DFT results

[revPBE] Ti (Fm-3m), neutral Ti interstitial, 27-atom cell: average DOS within approximately ±0.4 eV of the Fermi level = 1.569 states/eV per atom
[DFT-PBE] ordered Hf0.2Zr0.8N (I4/m), C-for-N substitution (C_N) (next to 2 Hf and 4 Zr), 1-in-20 replacement: average DOS within approximately ±0.4 eV of the Fermi level = 0.316 states/eV per atom
[DFT-PBE] PtNiSi2 (P4mm) (remark: doubtful: the average over energy may be far from the value at the Fermi level itself, and can even change the other way): average DOS within approximately ±0.4 eV of the Fermi level = 0.245 states/eV per atom
[DFT-r2SCAN] LiMnAs (P4/nmm), neutral C interstitial defect (C_i), 24-site supercell: average DOS within approximately ±0.4 eV of the Fermi level = 0.077 states/eV per atom, net spin magnetisation per cell = 0.000 Bohr magnetons, largest local magnetic moment (spin contribution) = 3.778 Bohr magnetons
[GFN1-xTB (tight binding)] TiPtS4 (P-3m1), In-for-Ti substitution (In_Ti), 1-in-4 replacement (remark: doubtful: it relaxed to a cell whose proportions differ from the given one's by over 8%): average DOS within approximately ±0.4 eV of the Fermi level = 0.622 states/eV per atom
[DFT-PBEsol] Zn2La (Fd-3m), neutral vacant Zn site (Va_Zn), 24-site supercell: average DOS within approximately ±0.4 eV of the Fermi level = 0.690 states/eV per atom
[PBE+D3(BJ)] NbWS3Te (P3m1), P-for-S substitution (P_S) (site 1 of 3), 1-in-12 replacement (remark: doubtful): average DOS within approximately ±0.4 eV of the Fermi level = 0.507 states/eV per atom
[DFT (LDA)] NiAs-type zirconium monotelluride: average DOS within approximately ±0.4 eV of the Fermi level = 0.422 states/eV per atom
[r2SCAN+D3(BJ)-ATM] Sr2TiNbO6 (P4/mmm), neutral vacant O site (Va_O) (next to 2 Nb), 30-site supercell: average DOS within approximately ±0.4 eV of the Fermi level = 0.252 states/eV per atom
[DFT-PBE] HfTiGe2Si2 (C2): average DOS within approximately ±0.4 eV of the Fermi level = 0.355 states/eV per atom
[DFT-r2SCAN] C54 TiSi2 (Fddd): average DOS within approximately ±0.4 eV of the Fermi level = 0.340 states/eV per atom
[RPBE] MnP-type nickel germanide: average DOS within approximately ±0.4 eV of the Fermi level = 0.361 states/eV per atom
[BLYP] SnCuO2, Ga substituting for Cu in a sheet, 25% Ga (remark: doubtful: the average over energy may be far from the value at the Fermi level itself, and can even change the other way): average DOS within approximately ±0.4 eV of the Fermi level = 0.191 states/eV per atom
[PBE+D3] CaGaGe (P6_3/mmc), neutral vacant Ge site (Va_Ge), 36-site supercell: average DOS within approximately ±0.4 eV of the Fermi level = 0.269 states/eV per atom
[r2SCAN+D4] ordered CuS0.5Te0.5 (P4mm), Sb-for-S substitution (Sb_S), with 25% antimony: average DOS within approximately ±0.4 eV of the Fermi level = 0.492 states/eV per atom
[DFT-r2SCAN] ordered W0.5Mo0.5N (P3m1), neutral vacant Mo site (Va_Mo) (site 2 of 2), 32-site supercell: average DOS within approximately ±0.4 eV of the Fermi level = 0.348 states/eV per atom